formula, space group, system, functional, remark, result
Se2V5, "I4/mmm, #139", -, HSE06+D3(BJ), -, N(E) within ~0.2 eV of EF 0.546 states/eV per atom
Co8Ga4Mn3Ti, "Pm-3m, #221", -, PBEsol, -, theoretical density 8.795 g/cm^3; mean nearest-neighbour distance 2.444 Å; lattice parameter a 5.665 Å; ⟨d⟩ from the Ti site to its 8 NNs 2.472 Å
PtW8, "I4/mmm, #139", -, AM05, -, N(E) within ~0.2 eV of EF 0.819 states/eV per atom
CaF6NaSc, "P3, #143", -, r2SCAN, doubtful, hole conductivity effective mass (directional harmonic mean) 4.659 m_e
Ni3OsPt4, "I4/mmm, #139", -, r2SCAN, -, magnetic moment per atom 0.51 μB per atom
GeO8SiTi2, "Pmma, #51", fixed Sn2SiGeO8 cell, DD-r2SCANH, -, calculated bandgap energy 2.92 eV
PtS8TiZr2, "P2/m, #10", "under uniaxial strain of +3.6% in the [010] direction, other dimensions fixed", HSE06+D3, -, calculated bandgap energy 1.21 eV
SrZnSi2O6, R-3, on the lattice of SrZnC2O6, r2SCAN, -, effective mass of electrons 0.44 m_e
Au3BiSe4, "C2/m, #12", -, PBEsol, -, atomic volume 22.5 Å3/atom
NaLiNb2Te4, P-3m1, -, r2SCAN, -, effective mass of electrons 0.53 m_e
BeCu2PbTe4, "P1, #1", -, SevenNet-0 (machine-learned potential), -, atomic volume 28.9 Å3/atom
C2H6Br5SeTa, "Cmc21, #36", -, r2SCAN+D3(BJ), doubtful, effective mass of electrons 3.78 m_e
CoMn3Pb2V2, "R3m, #160", -, MACE-MPA-0 (machine-learned potential), -, arithmetic mean of the Voigt and Reuss shear moduli 33.68 GPa; VRH-averaged elastic modulus E 90.49 GPa; c11 157.7 GPa; c12 73.57 GPa; c13 55.57 GPa; c33 181.7 GPa
F6NiRb, "R-3m, #166", -, optPBE-vdW, -, formation energy from the elements -1.82 eV/atom
C14H10Br4FeS9, "P-1, #2", -, BEEF-vdW, -, magnetic moment per atom 0.13 μB per atom
B3Mn2, "Cmcm, #63", "spin-polarized, FM", HSE12s, -, magnetic moment per atom 1.19 μB per atom
Mg2AgGaSeS3, Cm, -, LDA, doubtful: it includes the strain energy of another functional's geometry, formation energy from the elements -0.98 eV/atom
Nb2Ru5Ta2, "Immm, #71", -, HSE06, -, N(E) within ~0.2 eV of EF 0.620 states/eV per atom
CsICl6, R-3, -3% biaxial strain in the (0001) plane, PET-MAD-S 1.6 (machine-learned potential), -, atomic volume 30.7 Å3/atom
Fe4GeHfZn2, "P4/mmm, #123", -, r2SCAN, -, magnetic moment per atom 0.97 μB per atom
GdNbS4, "C2/c, #15", -, HSE06, -, highest spin moment of any atom 6.869 μ_B
Cl6KV, "F-43m, #216", -, r2SCAN, doubtful, effective mass of electrons 1.90 m_e
BaMg2P2, "I4/mmm, #139", -, r2SCAN, -, calculated minimum direct energy gap 1.643 eV
AlNNb2, "P63/mmc, #194", +1.2% biaxial strain parallel to (10-10), r2SCAN, -, cell parameter along the c axis 14.62 Å; theoretical density 6.655 g/cm^3; mean nearest-neighbour distance 2.364 Å; smallest first-neighbour distance of nitrogen 2.198 Å; maximum first-shell N–neighbour separation r_max 2.208 Å; lattice strain Δd/d0 of the (10-10) planes -0.913 %